{"formula": "Zr₂HfTiSi₄", "sg": "P2₁", "case": "m/n superlattice, m = 2, n = 2", "xc": "PBEsol", "mean atomic volume [Å³/atom]": 16.5}
{"formula": "Ti₂Ru₃Sb₂", "sg": "R3m", "xc": "PBEsol", "mean atomic volume [Å³/atom]": 16.5}